DFT results

With DFT (PBE), we obtain for Co1 Zn1(10-10) surface (space group P6/mmm) (11.3 Å thin film) a nearest-neighbor distance averaged over all atoms of 2.445 Å, an extent of the slab's atomic coordinates along the surface normal of 9.489 Å and a closest atom–atom distance of 2.392 Å. With DFT-LDA, we obtain for Cu2 In1 O4 Sc1(11-20) surface (space group P-3m1) (4.8 Å thin film) a nearest-neighbor distance averaged over all atoms of 1.855 Å, an extent of the slab's atomic coordinates along the surface normal of 3.218 Å and a closest atom–atom distance of 1.784 Å.